First-principles data

r2SCAN predicts that rhombohedral GaF3 has a coefficient of thermal expansion (CTE) in the a direction at 300 K of 28.0 ppm/K, an axial thermal expansivity (1/b)(db/dT) at 300 K of 28.0 ppm/K and an axial thermal expansivity α_c at 300 K of 1.9 ppm/K.

r2SCAN+U gives BaSrNiWO6 in F-43m an average volume per atom of 12.8 Å3/atom.

r2SCAN+rVV10 gives KAuTe in P63/mmc a calculated band gap in the presence of spin-orbit coupling of 0.00 eV.

r2SCAN predicts that superfluorous phase B (Mg10Si3O14F4) has a Mg-projected mean phonon frequency of 353 cm^-1, a Si-projected mean phonon frequency of 550 cm^-1, an O-projected mean phonon frequency of 504 cm^-1 and a F-projected mean phonon frequency of 336 cm^-1.